Computed values

La2Ta2C3 (space group C2/m) / DFT-r2SCAN (remark: the magnetic order is undecided) / largest atomic moment 0.03 μB / magnetisation 0.03 T / size of the spin polarisation at Fermi level 4 %
Ta7MoN8 (space group P-62m) / DFT-r2SCAN / bulk modulus 329 GPa
Rb6In2NHS5 (space group P1) / r2SCAN+rVV10 / calculated band gap 2.36 eV
Zr2Cu2GeSi (space group I4mm) / DFT-r2SCAN / volume 15.9 Å³ per atom
YPd5Tl (space group Cmmm) / DFT-r2SCAN / volume 17.3 Å³ per atom
Zr2Fe3Ni (space group P1), (001) surface / DFT-r2SCAN / surface energy 2.17 J/m²
Sr2BiI (space group R-3m) / r2SCAN+rVV10 / shear modulus 15 GPa / Young's modulus 37 GPa
Y4Al4O11 (space group P1) / DFT-r2SCAN / formation energy -3.46 eV per atom
(As4S5)(S8)3 (space group P1) / r2SCAN+rVV10 / magnetic moment 0.00 μB per atom
LiSr3PaN4 (space group Pnna) / DFT-r2SCAN / formation energy -0.99 eV per atom
Rh2Ga3As4 (space group P-4m2), NM calculation / r2SCAN+rVV10 / formation energy -0.28 eV per atom
CrVO4-type TlPO4, (112) face / r2SCAN+rVV10 / surface energy 0.87 J/m²
Gd12Mg3Al10Si6O48 (space group P1) / DFT-r2SCAN / density 5.79 g/cm³ / energy above competing phases 28 meV/atom / cohesive energy 6.64 eV/atom
Li7BiSe2 (space group C2/m) / DFT-r2SCAN / formation energy -1.06 eV per atom
RbNbTe2 (space group P63/mmc) / r2SCAN+rVV10 / volume 29.1 Å³ per atom
Ca8La8MnFe8Ta7O48 (space group P1) / r2SCAN+U (remark: the magnetic order is undecided) / largest atomic moment 3.91 μB / magnetisation 0.02 T / lead of parallel spins over the best other order -22 meV per magnetic atom